Compound & Symmetry & Case & Theory & Remark & Result & experiment \\
\hline
monoclinic nickel diphosphide & - & (001) facet, 9.7 Å thick layer & HSE06 & - & work function φ 5.11 eV & - \\
nickel trialuminide (NiAl₃) & P2₁/m & - & PBE & doubtful: it includes the strain energy of another functional's geometry & E_form -0.25 eV atom⁻¹ & NiAl3 (orthorhombic, Pnma): formation enthalpy = -36 kcal/mol (298 K) \\
W3Mo2 & Fmmm & (010) surface, 6.7 Å film & PBEsol & - & DOS near E_F (about ±0.2 eV) 0.959 states/eV per atom & - \\
W4SeS7 & - & neutral S vacancy (site 2 of 3) in a sheet, 36-atom cell & HSE06@PBE & doubtful & EA 4.04 eV & - \\
Th2Cu & I4/mcm & neutral Cu-on-Th antisite, 24-atom cell, Th-rich & PET-OMat-S (machine-learned potential) & - & defect formation energy 1.26 eV & - \\
TiP-type ZrAs & P63/mmc & (11-20) surface, 7.6 Å film & PBEsol & - & DOS near E_F (about ±0.2 eV) 0.581 states/eV per atom & - \\
SrCaPBr & P4/mmm & - & PBEsol & - & V/N 27.3 Å^3/atom & - \\
wurtzite boron nitride & - & (101̄0) facet, 6.6 Å thick layer & HSE06 & - & ionisation energy 6.55 eV & - \\
Sn4S7Se & R3m & neutral Se-on-Sn antisite (next to 6 S), 24-atom cell, from the pure elements & PBE+D3 & doubtful: it includes the strain energy of another functional's geometry & defect formation energy 2.22 eV & - \\
ordered W₀.₂₅Mo₀.₇₅C & Pmm2 & - & PW91 & - & DOS near E_F (about ±0.4 eV) 0.214 states/eV per atom & - \\
Ti₂AgCu & P4mm & (110) facet, 4.5 Å thick layer & EAM (force field) & - & surface energy γ 1.33 J m-2 & - \\
GaAl₅As₆ & P3m1 & neutral Ga vacancy, 48-atom cell, chemical potentials of the pure elements & MACE-MPA-0 (machine-learned potential) & - & defect formation energy 2.96 eV & - \\
HgZnSeTe & P3m1 & - & r²SCAN & - & V/N 29.0 Å^3/atom & - \\
CdI2-type FeBr2 & P-3m1 & sheet, 1 layer & rVV10 & - & nearest-neighbor distance averaged over all atoms 2.640 Å; out-of-plane distance between the outermost atoms 3.034 Å; cell length a 3.742 Å & - \\
SnGe₂Te₃ & Cm & (010) facet, 4.2 Å thick layer & HSE06@PBE & - & computed smallest valence-to-conduction band gap at the same k-point 1.109 eV & - \\
alpha-cristobalite SiO2 & P41212 & (100) surface, 7.6 Å film & r²SCAN & doubtful: it includes the strain energy of another functional's geometry & surface energy γ 0.62 J m-2 & SiO2 (amorphous): mean surface energy = 0.26 J/m² (296 K, total surface energy, anhydrous, heat of solution) \\
Sr₂PbHfO₆ & Fm3̄m & - & MACE-MPA-0 (machine-learned potential) & - & V/N 14.9 Å^3/atom & - \\
In₄N₃Br₃ & Cm & - & PBEsol & - & E_form -0.10 eV atom⁻¹ & - \\
MgZnGeSiN₄ & P1 & - & PET-MAD-S 1.6+D3(BJ) (machine-learned potential) & - & incompressibility 182 GPa & - \\
alpha-aluminum(III) oxide & R3̄c & (101̄1) facet, 6.0 Å thick layer & HSE06@PBE & - & computed E_gap 6.61 eV & bulk Al2O3 (α, R-3c): band gap = 8.8 eV (300 K) \\
HfMoO5 & Pm & - & PBEsol & - & V/N 13.5 Å^3/atom & - \\
NaBi & P4/mmm & neutral Bi self-interstitial, 32-atom simulation cell, Bi-rich chemical potentials & WC & doubtful: it includes the strain energy of another functional's geometry & defect formation energy 2.19 eV & - \\
NiCu2Al3 & P-3m1 & (10-10) surface, 14.3 Å film & PBEsol & - & work function φ 4.56 eV & - \\
Cu₂GaAlO₄ & P3̄m1 & - & PBEsol & - & elastic constant C33 539.1 GPa; elastic constant C44 33.43 GPa; isotropic Poisson ratio (VRH) 0.321; longitudinal sound speed in the polycrystalline material 6.845 km s⁻¹; polycrystalline transverse sound velocity 3.511 km s⁻¹; Debye characteristic temperature from elastic data 535.9 K & - \\
ordered Cd₀.₅Hg₀.₅Te & R3m & Cl on the Te site (next to 3 Cd and 1 Hg), sublattice concentration 1/14 & PBE & - & cell length a 4.702 Å; c lattice constant 23.27 Å; average of the 4 shortest interatomic distances from the doping site 3.122 Å; lattice volume change on a per-atom basis 1.014 % & - \\
alpha-molybdenum(III) chloride & C2/m & - & PBEsol & - & magnetic moment 0.25 μ_B/atom & - \\
TaVC & P3m1 & neutral C vacancy, 27-atom cell & PBE & - & mean radial shift ⟨Δr⟩ of the defect's first neighbours (negative if inward) 0.066 Å; maximum change in position of a host atom 0.104 Å & - \\
YScTa₂O₈ & P2 & Nb on the Ta site (site 1 of 2), sublattice concentration 1/4 & optB88-vdW & doubtful: it includes the strain energy of another functional's geometry & substitution energy 0.78 eV & - \\
NdMn₆SiGe₅ & P6̄m2 & - & MACE-MPA-0 (machine-learned potential) & - & E_form -0.34 eV atom⁻¹ & - \\
Mg₆SiGe₂ & Immm & (001) facet, 13.5 Å thick layer & r²SCAN & - & computed E_gap 0.62 eV & - \\
ordered Ba₀.₅Sr₀.₅Si₂ & C222₁ & (110) facet, 13.3 Å thick layer & r²SCAN & - & surface energy γ 0.89 J m-2 & - \\
In₂Ga₂AlP₅ & Cm & (010) facet, 4.0 Å thick layer & PBEsol & - & EA 3.76 eV & - \\